Calculated properties

PET-OMat-S (machine-learned potential) gives NbV3Mo2Si2 in Pmm2, no. 25 a ΔEf of -0.40 eV/atom.
DFT-HSE06 predicts that an antimony dopant on a titanium site in alpha-TiCr2 (12.5% Sb) has a DOS near EF (about ±0.4 eV) of 0.386 states/eV per atom.
DFT-r2SCAN gives La2Ir3NiP4 in P-4m2, no. 115 a cell length a of 4.218 angstrom and a cell parameter along the c axis of 9.465 angstrom.
HSE06+D3 predicts that a sheet of NiO2 in P63mc (1 layer) has a CBM depth below vacuum of 6.71 eV.
HISS gives Hf5MoRu4 in P4/mmm, no. 123 a DOS near EF (about ±0.2 eV) of 0.374 states/eV per atom.
AM05 gives a strontium dopant on a lutetium site in LuIr3B2 in P6/mmm, no. 191 (1 in 6) (remark: doubtful: it includes the strain energy of another functional's geometry) a substitutional energy of 1.52 eV.
DFT-r2SCAN predicts that CaYRhGa in Amm2 has a cell length a of 4.041 angstrom, a lattice parameter b of 4.099 angstrom, a cell parameter along the c axis of 11.23 angstrom, a density of 5.386 g/cm^3, an average nearest-neighbor distance of 2.769 angstrom and a smallest interatomic separation of 2.534 angstrom.
DFT-r2SCAN gives an aluminum dopant on a germanium site (site 5 of 7) in Ge7C5 in Cm, no. 8 (1 in 21) a DOS near EF (about ±0.4 eV) of 0.099 states/eV per atom.
DFT-r2SCAN predicts that In5GaSb6 in Cm, no. 8 has a cell length a of 15.22 angstrom, a lattice parameter b of 4.583 angstrom and a cell parameter along the c axis of 13.01 angstrom.
DFT-r2SCAN predicts that Tl2CdGeSe4 in I-42m, no. 121 has a calculated band gap of 1.04 eV. Experimentally, it has a band gap of 1.71 eV (tetragonal).
r²SCAN+SOC predicts that the (110) surface of TiTaW2 in F-43m (11.2 Å film) has a DOS near EF (about ±0.2 eV) of 1.139 states/eV per atom.
DFT-HSE06 predicts that a neutral antimony antisite on the palladium site (next to 3 Mg, 7 Pd and 2 Sb) in MgPd4Sb in C2/m, no. 12 (36-atom cell, from the pure elements) (remark: doubtful: it includes the strain energy of another functional's geometry) has a ΔEf of 0.67 eV.
DFT-PBEsol gives Li substituting for Na in CsNa2H3 in Immm (1 in 18) a calculated largest eigenvalue gap in the neighborhood of the Fermi level of 2.685 eV and a calculated gap between the highest occupied and lowest unoccupied levels of 2.685 eV.
GAM gives the neutral silicon vacancy (site 5 of 5) in Ge8Si5C3 in Cm, no. 8 (48-atom cell, from the pure elements) (remark: doubtful: it includes the strain energy of another functional's geometry) a ΔEf of 1.42 eV.
DFT-HSE06 gives a phosphorus dopant on a tellurium site (site 4 of 4) in a sheet of ZrTiSe2Te2 (1 in 12) a work function Φ of 5.41 eV.
DFT-r2SCAN gives Fr4RbBr5(1 0 0) in Immm, no. 71 (5.1 Å film) an E_vac − E_VBM of 5.65 eV.
DFT-PBEsol gives Hf2Mo2C3(0 0 1) in C2/m, no. 12 (15.6 Å film) a DOS near EF (about ±0.2 eV) of 0.508 states/eV per atom.
PBEsol+SOC predicts that Sr2CuP2O8(0 0 1) in C2/m, no. 12 (6.3 Å film) (remark: not the ground state) has a highest spin magnetic moment among all atomic sites of 0.591 μ_B and a maximum absolute site-resolved orbital moment m_orb of 0.031 μ_B.
DFT-PBEsol predicts that Ba2IrNiZn6 in R-3m, no. 166 has a DOS near EF (about ±0.2 eV) of 0.446 states/eV per atom.
DFT-r2SCAN predicts that a cadmium dopant on a copper site in θ-Al2Cu (25% Cd) has a cell length a of 6.142 angstrom, a cell parameter along the c axis of 4.958 angstrom, a ⟨dNN⟩ (dopant site, 10-fold coordination) of 2.699 angstrom and a relative change in mean atomic volume of 8.254 %.
DFT-PBEsol gives the (10-10) surface of Ta2W9Mo in P-3m1 (3.9 Å film) a γ_surf of 3.61 J/m².
rMS-RPBEl predicts that In3Se2S2 in Imma, no. 74 has a ΔEf of -0.39 eV/atom.
SevenNet-l3i5 (machine-learned potential) gives PdNiAu6 in I4/mmm, no. 139 a C44 of 28.14 GPa, a Poisson's ratio (Voigt–Reuss–Hill average) of 0.432, an aggregate compressional wave velocity VP of 3.079 km/s, a vt (polycrystal) of 1.064 km/s and an elastic Debye temperature θD of 140.8 K.
EV93 predicts that a (11-20)-oriented film of LiCrSe2 (about 7 Å thick ({110} on the underlying cubic axes), with K for the outermost Li) has a total magnetic moment per atom of 0.75 μ_B/atom.
DFT-r2SCAN predicts that a neutral sulfur antisite on the cadmium site (next to 4 S) in Cd2SSe in P3m1, no. 156 (32-atom cell) has an average nearest-neighbor outward relaxation at the defect site of -0.016 angstrom and a largest displacement of a host atom of 0.117 angstrom.
optPBE-vdW gives Ta3Mo in Pmma, no. 51 a DOS near EF (about ±0.2 eV) of 0.929 states/eV per atom.
SevenNet-l3i5 (machine-learned potential) gives Ti4SnTe8 in F-43m, no. 216 a Hill shear modulus of 9.48 GPa, an aggregate Young's modulus Y (VRH) of 24.95 GPa, a C11 of 30.43 GPa, a C12 of 18.79 GPa, a C44 of 13.14 GPa and a Poisson's ratio (Voigt–Reuss–Hill average) of 0.317.
r²SCANh gives LaPO4 in P21/c a calculated largest eigenvalue gap in the neighborhood of the Fermi level of 6.845 eV and a calculated gap between the highest occupied and lowest unoccupied levels of 6.845 eV. Measurements on it find a band gap of 8.7 eV.
MACE-MPA-0 (machine-learned potential) predicts that BaIrNiZn in R3m has a C44 of 8.13 GPa and a Poisson's ratio (Voigt–Reuss–Hill average) of 0.352.
MACE-MPA-0 (machine-learned potential) predicts that MgSc3In2 in P4/mmm, no. 123 has a C44 of 52.33 GPa and a Poisson's ratio (Voigt–Reuss–Hill average) of 0.312.
DFT-HSE06 gives In2Al3PAs4 in I-4m2, no. 119 a calculated largest eigenvalue gap in the neighborhood of the Fermi level of 1.748 eV and a calculated gap between the highest occupied and lowest unoccupied levels of 1.748 eV.
HSE12s predicts that a sodium dopant on a zirconium site in Zr2V3Cr in R-3m, no. 166 (1 in 8) has a DOS near EF (about ±0.4 eV) of 0.884 states/eV per atom.